Computed values

Q: What does r2SCAN with HSE06 band edges give for Eu on Ca's site in clinopyroxene CaZnGe2O6 (space group C2/c)?
A: The emission FWHM at 300 K for hole capture in charge state 0 is 0.50 eV.

Q: What does r2SCAN with HSE06 band edges give for N incorporated on the O sublattice (NO) in As2MgO8Zn2 (space group P2_1/c) (4e site (0.21, 0.57, 0.14)) (remark: further charges may be stable)?
A: The emission FWHM at 300 K for hole capture in charge state -1 is 0.65 eV.

Task: estimate the r2SCAN+rVV10 with HSE06 band edges result for O incorporated on the Sb sublattice (OSb) in SrMg2Sb2 (strontium magnesium antimonide) (space group P-3m1).
Answer: emission FWHM at 300 K for hole capture in charge state 0 0.32 eV

Q: What does r2SCAN with HSE06 band edges give for interstitial Y (Y_i) in C3N6Y2 (space group R-3c)?
A: The free-to-bound emission linewidth at 300 K (electron capture in charge state +2) is 0.69 eV.

Task: estimate the r2SCAN with HSE06 band edges result for Li incorporated on the Cd sublattice (LiCd) in Na6CdCl8 (sodium cadmium chloride) (space group Fm-3m).
Answer: free-to-bound emission linewidth at 300 K (electron capture in charge state 0) 0.73 eV

Q: What does r2SCAN+rVV10 with HSE06 band edges give for Zr incorporated on the La sublattice (ZrLa) in Br2LaS2Sb (space group P2_1/c) (4e site (0.38, 0.62, 0.26))?
A: The emission FWHM at 300 K for hole capture in charge state 0 is 0.35 eV.

Task: estimate the r2SCAN with HSE06 band edges result for Li on Sr's site in SrGa2O4 (space group P21/c) (site 4e at 0.22 0.61 0.23) (remark: further charges may be stable).
Answer: free-to-bound emission linewidth at 300 K (electron capture in charge state 0) 0.73 eV

Q: What does r2SCAN with HSE06 band edges give for an interstitial H atom (H_i) in As2Ba3O8 (space group R-3m)?
A: The emission FWHM at 300 K for hole capture in charge state -1 is 0.76 eV.

Q: What does r2SCAN with HSE06 band edges give for Na incorporated on the Ba sublattice (NaBa) in mazorite (Ba3O8P2) (6c site (0, 0, 0.21))?
A: The free-to-bound emission linewidth at 300 K (electron capture in charge state 0) is 0.80 eV.

Task: estimate the r2SCAN with HSE06 band edges result for Cl incorporated on the O sublattice (ClO) in calcite-type BO3Sc (space group R-3c) (remark: further charges may be stable).
Answer: emission FWHM at 300 K for hole capture in charge state 0 0.69 eV

Task: estimate the r2SCAN+rVV10 with HSE06 band edges result for Mg vacancy in MgZnSn2As4 (space group I-4) (remark: further charges may be stable).
Answer: free-to-bound emission linewidth at 300 K (electron capture in charge state +1) 0.24 eV

Q: What does r2SCAN with HSE06 band edges give for C incorporated on the N sublattice (CN) in Sr2TaN3 (strontium tantalum nitride) (space group Cmc2_1) (4a (0, 0.39, 0.13))?
A: The free-to-bound emission linewidth at 300 K (electron capture in charge state 0) is 0.40 eV.

Task: estimate the r2SCAN with HSE06 band edges result for In on Cd's site in Rb2Cd(SeO3)2 (space group R-3m).
Answer: emission FWHM at 300 K for hole capture in charge state -1 0.72 eV

Q: What does r2SCAN with HSE06 band edges give for F on S's site in Ag2CdZn3Ga2S8 (space group P1) (site 1a at 0.85 0.82 0.74)?
A: The emission FWHM at 300 K for hole capture in charge state -1 is 0.40 eV.

Task: estimate the DD-RSH-CAM result for Li on Ga's site in wurtzite GaN (space group P63mc).
Answer: free-to-bound emission linewidth at 300 K (electron capture in charge state -1) 0.55 eV

Q: What does r2SCAN with HSE06 band edges give for Br on S's site in pyrite-type RuS2 (space group Pa-3) (remark: further charges may be stable)?
A: The emission FWHM at 300 K for hole capture in charge state 0 is 0.26 eV.

Q: What does r2SCAN with HSE06 band edges give for an O vacancy (VO) in weberite Ca2O7Sb2 (8h site at (0, 0.09, 0.27)) (remark: further charges may be stable)?
A: The emission FWHM at 300 K for hole capture in charge state 0 is 0.70 eV.

Q: What does r2SCAN with HSE06 band edges give for F incorporated on the O sublattice (FO) in monoclinic O4WZn (4g site at (0.28, 0.39, 0.06)) (remark: further charges may be stable)?
A: The emission FWHM at 300 K for hole capture in charge state 0 is 0.62 eV.

Task: estimate the r2SCAN with HSE06 band edges result for an O vacancy (VO) in Bi2WO6 (bismuth tungsten oxide) (space group Aea2) (8b site (0.23, 0.25, 0.71)) (remark: further charges may be stable; By its imaginary polar vibration the perfect crystal would distort at 0 K, and these numbers are for the undistorted form).
Answer: emission FWHM at 300 K for hole capture in charge state 0 0.56 eV

Task: estimate the r2SCAN with HSE06 band edges result for Al on Mg's site in Sr2MgWO6 (space group I4/m) (remark: further charges may be stable).
Answer: emission FWHM at 300 K for hole capture in charge state 0 0.66 eV

Q: What does r2SCAN with HSE06 band edges give for a N vacancy (VN) in Ca3NP (space group Pm-3m) (remark: further charges may be stable; The perfect crystal gains by a distortion that a defect or a carrier set off in another calculation, so it is probably unstable at 0 K, and these numbers are for the undistorted form)?
A: The emission FWHM at 300 K for hole capture in charge state +1 is 0.37 eV.

Task: estimate the r2SCAN with HSE06 band edges result for C incorporated on the O sublattice (CO) in AgO5PSn (space group C2/c) (site (0.18, 0.42, 0.9), multiplicity 8, Wyckoff letter f).
Answer: emission FWHM at 300 K for hole capture in charge state -1 0.52 eV

Q: What does r2SCAN with HSE06 band edges give for Si on V's site in K3VO3S (space group P21/m)?
A: The free-to-bound emission linewidth at 300 K (electron capture in charge state 0) is 0.48 eV.

Task: estimate the r2SCAN+rVV10 with HSE06 band edges result for a Tm vacancy (VTm) in Na3Tm2InSe6 (sodium thulium indium selenide) (space group C2/m) (remark: further charges may be stable).
Answer: free-to-bound emission linewidth at 300 K (electron capture in charge state -2) 0.34 eV